When amorphous SiOₓ (x = 1.5) containing one interstitial Zn atom (charge 0, mean over cells) is calculated with r²SCAN (remark: not checked against measurements; the glass is a bond-switching model), the barrier to migrate 10 Å from its lowest site is 1.28 eV.

We ran LAK on r2SCAN geometries on an O atom (bonded to 4 In at 2.15 to 2.33 Å) in amorphous oxide with a metal composition of In:Ga:Zn = 10:1:1 (defect-free, quenched sample 4) (remark: such values missed their lab check; a learned potential made the glass) and found that its quadrupole coupling C_Q of ¹⁷O is -2.15 MHz.

When the gas-phase reaction SiH2F2 → SiH2F + F is calculated with CCSD(T)//PBE0-D3(BJ), the bond dissociation enthalpy at 298 K is 665.2 kJ/mol.

We ran DD-PBE0 on HSE06 geometries on C on N's site next to C on Si's site in beta-Si3N4 (space group P63/m) (charge +2, spin 1/2, on the N site with 3 Si at a mean 1.73 Å, about Cs symmetry, nucleus: N with 3 Si at 1.73 to 1.76 Å, 3.04 Å from the atom with the most spin, mean of 2 alike) and found that its isotropic ¹⁴N hyperfine coupling a is 2.92 MHz, its axial ¹⁴N hyperfine coupling b (A∥ = a + 2b) is 1.16 MHz, its quadrupole coupling eQVzz/h of ¹⁴N is -2.00 MHz and its net spin on the atom (in its Voronoi cell) is 0.021 electrons.

When Co at the Ru(0001)/β-Si$_3$N$_4$(0001) coincidence interface (one solute atom per 1.58 nm², matched at 25:3 surface cells, rotated by 30°, Si3N4 strained by 2.6% and 2.6%) is calculated with PBEsol (remark: not checked against measurements; an idealized interface, with no sites tried inside the Si3N4), the segregation energy from a substitutional site in bulk Ru (negative if bound) (most stable site) is -0.81 eV.

We ran r2SCAN on r2SCAN+rVV10 geometries on a Zr atom (in C8H25N4Zr; bonded to 4 N, and to 2 O of the surface) of reacted Zr(NMe2)4 (turned into C8H25N4Zr (with H from the slab, on Hf and O)) on OH-terminated amorphous HfO$_2$ (6.7 OH nm⁻²) (coverage 0.84 per nm²) (remark: one small patch, and a learned potential made the glass; other products may be lower) and found that its Bader charge of Zr (ground state) is 2.52 e, its Bader charge of Zr (with the core hole, counting its charge) is 2.44 e and its adsorbate's gain of Bader electrons with the core hole (which overstates the charge transfer) is 0.26.

We ran rev-vdW-DF2 on MoCp adsorbed on Mo(321) (remark: this method missed its lab check) and found that its formation energy (against Mo(s), CH4(g) and H2(g)) is 3.78 eV.

We ran one-shot HSE06 on r2SCAN+rVV10 orbitals and geometries on a free-standing rock-salt (Fm-3m) GaN(110) slab with 10 cation layers (bare) (remark: not checked against measurements; it may have no barrier to the lower form; only metastable; the k-mesh can miss a band edge) and found that its ionisation energy (mean of both faces) is 5.50 eV, its electron affinity (mean of both faces) is 4.34 eV and its calculated band gap (counting any surface states) is 1.2 eV.

When an As-on-Mo substitution in 3R-MoS$_2$ (in the growth that favours it most, with chemical potentials relative to the elements of -0.43 eV for As and -2.97 eV for Mo) is calculated with r2SCAN+rVV10 with HSE06 band edges (remark: not checked against measurements), the formation energy with Fermi level at valence band top (charge +1) is 3.47 eV, the formation energy with Fermi level at valence band top (charge 0) is 3.33 eV, the formation energy with Fermi level at valence band top (charge -1) is 3.63 eV, the formation energy with Fermi level at valence band top (charge -2) is 4.99 eV and the formation energy with Fermi level in mid gap is 2.91 eV.

When an As-on-Cd substitution in cubic CdS (space group #216) is calculated with DD-RSH-CAM, the transition level above valence band (+3/+1) is 0.83 eV and the transition level below conduction band (+3/+1) is 1.85 eV.

We ran PBE0-D3(BJ)//ωB97X-D3(BJ) on the gas-phase reaction HfCp2Cl2 + cyclo[NHSiH2NHSiH2] → Hf(cyclo[NSiH2NHSiH2])Cp2Cl + HCl (second reactant: a molecular model of a silazane ring of two Si; surface modeled: silicon nitride) (remark: not checked against measurements; the saddle lies below the separated products; a structure keeps a stray imaginary mode) and found that its activation enthalpy at 298 K (from separated reactants, singlet path) is 20.5 kJ/mol.

When octafluorocyclobutane adsorbed on TiN(111), with a full layer of NH in the places of the next N (coverage 1.08 per nm², intact) is calculated with r2SCAN+rVV10 (remark: an idealized termination), the shortest nonbonded distance from adsorbate F to surface H is 2.43 Å.

We ran PBEsol on pseudomorphic Co on bare MgO(100) (remark: the same calculation in r2SCAN+rVV10 missed its lab check on wetting) and found that its energy per atom to add monolayer 1 from the unstrained bulk metal (negative if it wets) is 2.72 eV, its energy per atom to add monolayer 2 from the unstrained bulk metal is -0.59 eV, its energy per atom to add monolayer 3 from the unstrained bulk metal is 0.42 eV, its change in surface energy from the first monolayer, against the bulk metal is 4.96 J/m² and its binding energy per atom of the first monolayer against free atoms (positive if bound) is 3.10 eV.

We ran rev-vdW-DF2 on CH$_3$O(ads) on Ir(211) (1.09 nm² cell) (remark: the surface itself rearranges; a forced packing, past saturation) and found that its mean formation energy per adsorbate (13.7 per nm², against CH4(g), H2O(g) and H2(g)) is 1.93 eV.

When a Cl atom (bonded to P of the surface) of reacted Cl2 (split into Cl (on In) and Cl (on P)) on bare InP(110) (coverage 0.68 per nm²) is calculated with HSE06 ΔSCF on r2SCAN+rVV10 geometries (remark: not checked against measurements; other products may be lower), the core-level Cl 2p3/2 binding-energy shift (relative to Cl bonded to Cl in gaseous Cl2) is -3.62 eV.

We ran transition-state theory on CCSD(T)//PBE0-D3(BJ) on the gas-phase reaction MoCpH(CO)3 + H2 → MoH2(CO)3 + CpH (remark: not checked against measurements; the saddle lies below the separated products; oxidative addition wasn't searched) and found that its log10 of the rate per molecule in s⁻¹ under 100 Pa of the co-reactant (200 °C) is -26.6, its log10 of the rate per molecule in s⁻¹ under 100 Pa of the co-reactant (300 °C) is -20.3 and its log10 of the rate per molecule in s⁻¹ under 100 Pa of the co-reactant (400 °C) is -16.4.